Simulation summary

Q: What does DFT-r2SCAN give for an O atom (bonded to 1 In and 2 Zn; 3.43 Å from the defect) at an O vacancy (charge 0; the missing O was bonded to 2 In and 1 Zn; nearest metals In at 2.1 Å, In at 2.2 Å, Zn at 2.5 Å, Zn at 2.8 Å and Zn at 3.6 Å) in low-density a-InGaZnO4 (ρ = 4.75 g/cm³) (remark: not checked against measurements; a learned potential made the glass; with the core hole its sign may differ)?
A: The initial-state ΔBE(O 1s) vs. the O mean in the defect-free film is -0.14 eV and the O 1s BE shift (initial state only, same atom, defective minus pristine) is 0.30 eV.